First-principles data

Within harmonic transition-state theory on rev-vdW-DF2, the reaction CNH* → CN* + H* on Si-terminated C49-TiSi2(021) (axes a < c < b) (remark: this method missed its lab check on barriers) is found to have a log10(kf/s⁻¹) at 200 °C of 4.5, a log10(kf/s⁻¹) at 300 °C of 6.2, a log10(kf/s⁻¹) at 400 °C of 7.4 and a log₁₀(k_−1/s⁻¹), reverse step, per site with θ = 1 for each reacting adsorbate, T = 300 °C of 4.8.

the breaking of the Si-N bond by H2F3⁻(aq) in SiN_x modeled as the cluster Si(OH)3-N(SiH3)2 (3 further explicit waters, etchant at 1 mol/L, associative path) was studied in r2SCAN-D4/SMD//B3LYP-D4 (remark: this method missed its lab check), where its relative Gibbs energy of the pre-reactive complex (25 °C, separated reactants as zero) equals -2.0 kJ/mol, its first transition-state free energy referenced to the reactants at infinite separation (silicon–fluorine bond formation, 25 °C) equals 47.6 kJ/mol, its G(first intermediate, adduct) − G(separated reactants) at 25 °C equals 28.0 kJ/mol, its relative Gibbs energy of TS2 (hydrogen transfer, 25 °C, separated reactants as zero) equals 43.0 kJ/mol, its Gibbs free energy of the second intermediate (adduct) relative to the separated reactants at 25 °C equals 11.0 kJ/mol and its free energy of the third transition state (Si-N bond breaking) with respect to the isolated reactants at 25 °C equals 11.9 kJ/mol.